Calculated properties

[PBE] ZnO (zinc(II) oxide): lattice parameter along the a axis = 3.280 angstrom, cell length c = 5.294 angstrom, ρ = 5.477 g/cm^3, average nearest-neighbour interatomic distance = 1.999 angstrom, separation of the closest pair of atoms = 1.999 angstrom; vs experiment: a = 3.249, c = 5.207 Å (wurtzite, 298 K, natural zincite), density 5.606 g/cm³ (bulk)
[r2SCAN] (10-11)-oriented CaMg2Sb2 surface (#164), 10.6 Å thick film: average nearest-neighbour interatomic distance = 2.857 angstrom, slab thickness between the outermost nuclei = 10.33 angstrom, separation of the closest pair of atoms = 2.741 angstrom
[PBE+D3] MgHg4S5 (I-4m2), (100) surface, 8.3 Å film: electron affinity = 4.21 eV
[r2SCAN] r-boron nitride: electron effective mass m* = 0.50 mₑ
[PBE] AlGaMgO4 (#160): calculated largest eigenvalue gap in the neighborhood of the Fermi level = 3.009 eV, calculated gap between the highest occupied and lowest unoccupied levels = 3.009 eV
[HSE06] Li3Al2GaO6 (#12): calculated energy gap = 7.09 eV
[LDA] ordered WS0.75Te1.25 (#6) (remark: doubtful: it includes the strain energy of another functional's geometry): E_f = -0.31 eV/atom
[HSE06@PBE] Na4SnS4 (sodium tetrathiostannate) (#114), (001) surface plane, 14.0 Å thick film: calculated energy gap = 3.00 eV; vs experiment: bulk Na4SnS4 (tetragonal, second modification): band gap 3.25 eV
[PBE] gallite (copper gallium disulfide), (110) surface plane, 5.7 Å thick film: surface energy per unit area = 0.41 J/m2
[LDA] CaMnFeAs2 (I-4m2), (100) surface, 5.7 Å film: net magnetic moment μ = 0.89 μ_B/atom
[PET-OMat-S (machine-learned potential)] Si2CGe (#156), neutral C vacancy (site 1 of 2), 32-atom simulation cell, with respect to the elemental phases: energy of formation = 1.66 eV
[PW91] MoCo2B4 (Immm), (001) surface, 18.6 Å film: density of electronic states g(E) within roughly 0.2 eV on either side of the Fermi level = 0.359 states/eV per atom
[PBE] TaTi2C3 (Immm): density of electronic states g(E) within roughly 0.2 eV on either side of the Fermi level = 0.272 states/eV per atom
[LDA] Mo2SSe3 (Cm), sheet, 2 layers (remark: doubtful): ionization potential (IP) = 5.00 eV
[PBE] In2PSb (R3m), (11-20) surface, 6.7 Å film: ionization potential (IP) = 4.86 eV
[PBEsol] ZrSiS (zirconium silicon sulfide) (#67), neutral Zr vacancy, 24-atom supercell at +1.6% equibiaxial strain parallel to (110), pure elements as reservoirs: energy of formation = 4.78 eV